[r²SCAN+rVV10] amorphous SiO₂ with a free OH coverage of 1.4 per nm², top Si atom (originally bonded to 4 O) carrying 3 OiPr (the surface has 3 H on its O atoms), lateral cell area of 1.45 nm² (remark: another Si also takes a fifth neighbour, which the equation doesn't show; one patch of a glass that a learned potential made; the site is in a strained three-membered ring; the surface is metastable, as it has a lower form): atomic charge of Si from Bader analysis = 3.33 e, total Bader charge on the ligands = -2.43 e, outward relaxation of the Si atom = 1.83 Å, minimum Si-surface bond length = 1.62 Å, no. of Si-surface bonds left = 1